| Crystal | Space group | Method | Result |
|---|---|---|---|
| ZrGe2O6 | C2/c | HSE06 hybrid DFT | calculated band gap 6.05 eV |
| Rb3CuMg2Br9 | C2/m | r2SCAN+rVV10 | energy above hull (E_hull) 47 meV/atom; cohesive energy 3.11 eV per atom; calculated density 4.15 g cm⁻³ |
| Sc3Ru3SiAs2 | P-62m | r2SCAN meta-GGA | Fermi-level DOS projected onto Sc 3d orbitals (per eV per Sc atom) 0.16; Fermi-level DOS projected onto Ru 4d orbitals (per eV per Ru atom) 0.48; Fermi-level DOS projected onto Si 3p orbitals (per eV per Si atom) 0.12; Fermi-level DOS projected onto As 4s orbitals (per eV per As atom) 0.005; Fermi-level DOS projected onto As 4p orbitals (per eV per As atom) 0.048 |
| Na2PbHgCl6 | R3 | r2SCAN+rVV10 | VB1–VB2 splitting 0.64 eV |
| Cs2PdF4 | P4/mmm | r2SCAN meta-GGA | m*_DOS (electrons) 5.5 m_0; 300 K effective density of conduction-band states NC 3.2e+20 cm^-3; energy separation between the two lowest conduction bands 3.05 eV; hole effective mass 2.7 m_0; hole DOS mass mdh 9.8 m_0; effective density of states for holes at T = 300 K 7.7e+20 cm^-3 |
| ScTi3Sn2N2 | P3m1 | r2SCAN meta-GGA | DOS at the Fermi level 0.58 per eV per atom |
| Ni2ScSnO6 | R3 | r2SCAN+U | magnetic moment per atom 0.30 μB/atom |
| Au6GaAl | I4/mmm | r2SCAN meta-GGA | Fermi-level DOS projected onto Au 5d orbitals (per eV per Au atom) 0.10; Fermi-level DOS projected onto Ga 4s orbitals (per eV per Ga atom) 0.25; Fermi-level DOS projected onto Ga 4p orbitals (per eV per Ga atom) 0.33; Fermi-level DOS projected onto Al 3p orbitals (per eV per Al atom) 0.34 |